Simulation summary

## BaPd6Sb4 in P-6m2, Cd substituting for Sb (9-fold site), 1 in 12
r2SCAN results
a-axis length: 7.716 Å
unit cell dimension c: 4.342 Å
⟨d⟩ from the doped site to its 9 NNs: 2.841 Å
relative change in mean atomic volume: 0.033 %

## Ti$_2$NbGe$_6$, film, in (001) orientation,, film thickness ca. 14 Å, {0001} surface in the underlying hexagonal setting, Zr substitution at the outermost Ti positions
HISS results
average DOS within approximately ±0.2 eV of the Fermi level: 0.367 states/eV per atom

## Sc$_2$AgGa in #123, Sn substitutional on Ga ($\mathrm{Sn_{Ga}}$), 1/8 substitution
r2SCAN+D3(BJ)-ATM results
substitutional energy: 0.17 eV

## Ba3Fe2SnO9 in P4/mmm, Zn substituting for Fe, 1 in 4
r2SCAN results
a-axis length: 4.032 Å
unit cell dimension c: 12.02 Å
⟨d⟩ from the doped site to its 6 NNs: 2.147 Å
relative change in mean atomic volume: 1.007 %

## HfTi2Zn3 in P4/mmm
PBEsol results
lowest ω$_{opt}$(Γ) (< 0 if imaginary): 100.0 cm^-1

## Hf3ZrO8 in I-42m
LAK results
HfO$_2$–ZrO$_2$ mixing energy (P42/nmc endmembers as reference): 0.838 meV atom⁻¹

## Fr$_2$SiCl$_6$ in #225, S substitutional on Cl ($\mathrm{S_{Cl}}$), 1/24 substitution
HSE06 results
remark: doubtful: the run may have ended in a false, metastable or unconverged electronic or spin state
theoretical largest eigenvalue gap in the neighborhood of the Fermi level: 3.013 eV
theoretical energy separation between the highest filled and lowest empty states: 0.000 eV

## SrCa$_3$Zr$_4$O$_{12}$ in #111
r2SCAN0 results
theoretical bandgap: 6.55 eV